Calculated properties

| Crystal | Symmetry | Case | Theory | Result | experiment |
|---|---|---|---|---|---|
| wurtzite magnesium telluride | No. 186 | 1 GPa | GW (G₀W₀@PBE) | calculated band gap 3.9 eV | MgTe (β, wurtzite, P63mc) at ambient pressure: band gap = 3.49 eV (direct) |
| Cd2SeTe | R3m | - | Stillinger-Weber (force field) | cell volume per atom 31 Å^3/atom | - |
| Bi2S3 | R-3m | +1.5% biaxial strain in the (0001) plane, other dimensions held | r2SCAN+D3(BJ) | energy relative to the unstrained structure 4.140 meV atom⁻¹; direction-averaged in-plane stress σip (positive for tension) 1.730 GPa | - |
| Li2TiF6 | P42/mnm | -0.5% uniaxial strain along [100] | DFT-PBE | static dielectric constant κ 11 | - |
| LaScSi | I4/mmm | - | DFT-PBE | cell volume per atom 26 Å^3/atom | - |
| cubic SrTiO3 | Pm-3m | +1% uniaxial strain along [110] | PET-MAD-S 1.6 (machine-learned potential) | energy relative to the unstrained structure 1.031 meV atom⁻¹; uniaxial stress (+ tensile, − compressive) 2.757 GPa | - |
| ZrTe2I2 | - | atomically thin sheet | BLYP | electron affinity (EA) 4.1 eV | - |
| monoclinic GeAs2S2Te2 | No. 8 | - | DFT-PBEsol | cell volume per atom 25 Å^3/atom | - |